Simulation summary

ZnSe(100) (F$\bar{4}$3m)/LaN(100) (Fm$\bar{3}$m) heterostructure
functional: r2SCAN+rVV10 with HSE06 band edges
VBO (ZnSe − LaN): -0.43 eV
CBO (ZnSe − LaN): 1.27 eV

SiGe(110) (F$\bar{4}$3m)/InGaP$_{2}$(100) (P$\bar{4}$m2) [zincblende (110)] heterostructure
functional: r2SCAN+rVV10 with dielectric-dependent hybrid r2SCAN band edges
remark: not checked against measurements
VBO (SiGe − InGaP$_{2}$): 0.64 eV
CBO (SiGe − InGaP$_{2}$): -0.25 eV

GaN(110) (F$\bar{4}$3m)/YNiSb(110) (F$\bar{4}$3m) heterostructure
functional: r2SCAN+rVV10 with HSE06 band edges
VBO (GaN − YNiSb): -1.99 eV
CBO (GaN − YNiSb): 0.62 eV

GdScO$_{3}$(001) (Pnma)/InGaP$_{2}$(100) (P$\bar{4}$m2) [zincblende (110)] heterostructure
functional: r2SCAN+rVV10 with HSE06 band edges
remark: 4f levels left out
VBO (GdScO$_{3}$ − InGaP$_{2}$): -2.39 eV
CBO (GdScO$_{3}$ − InGaP$_{2}$): 2.12 eV